Simulation summary

[r2SCAN+rVV10] Ta2S5 (tantalum sulfide) (P2_1/m): calculated band gap = 0.00 eV
[r2SCAN] MgZn2O3 (magnesium zinc oxide) (P2_1): formation energy = -2.05 eV/atom
[r2SCAN] Ba2Au(PO4)2 (C2/m): density = 5.05 g/cm³, energy above competing phases = 38 meV/atom, cohesive energy = 5.38 eV/atom
[r2SCAN+U] Ge2VO6 (C2/c) (remark: not an altermagnet): spin polarisation of a current along its best direction = 0.00 %, largest altermagnetic splitting = 0.00 eV, mean altermagnetic splitting = 0.000 eV
[r2SCAN+U] Fe2Ti2O7 (iron titanium oxide) (C2/m): density = 4.61 g/cm³, energy above competing phases = 38 meV/atom
[HSE06] CoBrF (Pmn21): mean altermagnetic splitting in HSE06 = 0.005 eV
[r2SCAN] LaPd6Si3 (lanthanum palladium silicide) (Cmcm): density = 8.74 g/cm³, energy above competing phases = 60 meV/atom, cohesive energy = 5.01 eV/atom, states at Fermi level = 0.50 per eV per atom
[r2SCAN+U] CaBiFeO4 (calcium bismuth iron oxide) (P2_1/c): largest atomic moment = 3.70 μB, magnetisation = 0.00 T, lead of parallel spins over the best other order = -4 meV per magnetic atom